Relaxed structures from a DFT study of the aqueous cleavage of the Si-H bond of SiH3-H by F⁻ with NH4⁺; 3 further explicit waters, its parts already together

They can include metastable forms and fragments. Learned potentials proposed many of the starting structures.

The reactants' complex (1 F, 14 H, 1 N, 3 O and 1 Si atoms, singlet), relaxed in B3LYP-D4 in a continuum of water:
20
pbc="F F F"
Si 1.329 1.095 -1.709
H 2.577 1.291 -2.488
F 0.109 -0.7 1.903
N -1.062 -1.898 -0.094
O 2.689 -0.505 1.59
O -2.485 0.462 -0.833
O -1.145 1.496 1.32
H 1.4 1.885 -0.457
H 1.17 -0.343 -1.388
H 0.17 1.551 -2.516
H -0.39 -2.24 -0.788
H -1.64 -1.136 -0.513
H -0.546 -1.486 0.747
H -1.665 -2.674 0.197
H 3.089 -0.889 2.383
H -0.62 0.685 1.579
H -2.014 0.944 -0.105
H -2.191 0.888 -1.652
H 1.707 -0.588 1.733
H -0.482 2.164 1.091

The products' complex (1 F, 14 H, 1 N, 3 O and 1 Si atoms, singlet), relaxed in B3LYP-D4 in a continuum of water:
20
pbc="F F F"
Si -1.507 -1.085 -0.604
H 1.431 0.911 -1.947
F -2.918 0.031 -0.185
N 1.955 -0.922 0.467
O -1.822 2.105 1.074
O 0.859 1.528 1.363
O -0.073 -2.151 -0.883
H -1.228 -1.15 0.856
H -0.971 0.025 -1.442
H -2.486 -2.015 -1.23
H 2.245 -1.493 1.267
H 1.226 -1.447 -0.103
H 2.776 -0.724 -0.114
H 1.547 -0.021 0.813
H -2.291 1.378 0.597
H -1.935 2.888 0.514
H 1.037 1.68 2.304
H -0.107 1.715 1.254
H 2.139 1.064 -2.182
H 0.122 -2.317 -1.818

An intermediate (1 F, 14 H, 1 N, 3 O and 1 Si atoms, singlet), relaxed in B3LYP-D4 in a continuum of water:
20
pbc="F F F"
Si -1.539 -0.653 -1.278
H -1.419 -2.141 -0.779
F -1.696 1.121 -1.892
N 1.899 0.986 0.124
O 0.124 2.811 -1.046
O 0.694 -0.305 2.297
O -0.218 -2.737 1.413
H -0.096 -0.58 -1.652
H -2.56 -1.009 -2.306
H -1.968 -0.151 0.06
H 1.251 1.706 -0.286
H 2.769 1.434 0.43
H 2.119 0.288 -0.594
H 1.438 0.51 0.94
H -0.294 3.409 -0.408
H -0.603 2.213 -1.361
H 0.357 -1.186 1.997
H -0.092 0.173 2.602
H 0.508 -3.337 1.182
H -0.673 -2.553 0.557
